AuBPAs (Pmm2) by DFT (PBEsol) -> average DOS within approximately ±0.2 eV of the Fermi level 0.196 states/eV per atom, ⟨v_F⟩ 7.388 10⁵ m/s, Voigt–Reuss–Hill shear modulus 62.81 GPa, aggregate Young's modulus Y (VRH) 160.8 GPa, direction-averaged ω_p 4.254 eV, ρ × λ (directional average) 20.75 10⁻¹⁶ Ω m²
YNi2Ga (P63/mmc) by r2SCAN meta-GGA -> average DOS within approximately ±0.2 eV of the Fermi level 0.563 states/eV per atom
Ti2N (Pnnm), on the lattice of Zr2N by r2SCAN meta-GGA -> average DOS within approximately ±0.2 eV of the Fermi level 0.632 states/eV per atom
VPd2Pt (P4/mmm), -1.6% biaxial strain in the (100) plane by DFT-LDA -> average DOS within approximately ±0.2 eV of the Fermi level 1.115 states/eV per atom, ⟨v_F⟩ 2.259 10⁵ m/s, spin polarisation near the Fermi level 84.92 %, maximum local spin moment 1.187 μB
Al3InN3As (Pm) by r2SCAN meta-GGA -> average DOS within approximately ±0.2 eV of the Fermi level 0.048 states/eV per atom
PtAl4 (R-3m), on the lattice of NiAl4 by WC -> average DOS within approximately ±0.2 eV of the Fermi level 0.353 states/eV per atom
Pt2AgZn (Pmmm) by MS0 -> average DOS within approximately ±0.2 eV of the Fermi level 0.363 states/eV per atom, ⟨v_F⟩ 7.659 10⁵ m/s
PtRhWV (Pmmm), +1.5% shear strain between [100] and [001] by HSEsol -> average DOS within approximately ±0.2 eV of the Fermi level 0.384 states/eV per atom, ⟨v_F⟩ 7.456 10⁵ m/s, strain-induced change in total energy 1.907 meV per atom, shear stress τ 2.958 GPa
PtRh2LaB (P4/mmm), on the lattice of YRh2PtB by DFT (PBEsol) -> average DOS within approximately ±0.2 eV of the Fermi level 0.163 states/eV per atom
Nb4Ti2N3 (Cm) by PBEsol+SOC -> average DOS within approximately ±0.2 eV of the Fermi level 0.379 states/eV per atom
MoTi2 (I4/mmm) by r²SCAN+SOC -> average DOS within approximately ±0.2 eV of the Fermi level 1.535 states/eV per atom, ⟨v_F⟩ 2.731 10⁵ m/s
CaLaAuCu (P3m1), on the lattice of CaLaIrCu by r²SCAN+SOC -> average DOS within approximately ±0.2 eV of the Fermi level 0.872 states/eV per atom, ⟨v_F⟩ 2.666 10⁵ m/s